First-principles data

[r2SCAN+rVV10] trigonal NaAl2TaN4 (P-3m1): atomic volume = 11.3 Å3/atom
[r²SCAN] monoclinic Hf2BAsO8 (C2): ρ_calc = 8.45 g/cc, cohesive energy = 6.42 eV per atom
[r2SCAN+U] monoclinic La2GaAlO6 (C2/m): net magnetization = 0.00 μ_B/atom
[r²SCAN] tetragonal PtCu8 (I4/mmm), (301) facet, slab: large: r2SCAN-calculated hydrogen adsorption energy ΔE_H = -0.42 eV, r2SCAN-calculated sulfur adsorption energy ΔE_S = -1.20 eV, difference in adsorption energies (H minus S) at the r²SCAN level = 0.77 eV
[r²SCAN] monoclinic W3Al2Si4 (C2): net magnetization = 0.00 μ_B/atom
[r²SCAN] hexagonal Hf2TaAlC2 (P6_3/mmc), He interstitial: binding energy of an extra helium atom to the host lattice = -2.10 eV, relaxation volume of one He interstitial = 4.7 Å^3, total magnetic moment of the cell with one extra He atom relative to the pristine cell = 0.00 μB
[PBEsol] Ca2PaB6C6 (Pbam): atomic volume = 10.2 Å3/atom
[r²SCAN] triclinic NiNbO4 (P-1): ΔH_f = -2.07 eV per atom
[r²SCAN] Ag4TiSiS6 (P3): atomic volume = 19.2 Å3/atom
[HSE06] monoclinic Al2H6B3C3P5O20 (Cc): ΔH_f = -1.99 eV per atom
[r²SCAN] rhombohedral KSc3As2Te2 (R-3m): shear modulus = 34 GPa, Young's modulus of elasticity = 85 GPa
[r²SCAN] orthorhombic Pd3Pb3Bi4 (Cmcm), (110) facet: work function Φ = 4.10 eV